Calculated properties

Within DFT (PBEsol), the (100) surface of CaZnBiF [P4/nmm] (8.4 Å film) is found to have an electron affinity of 2.62 eV.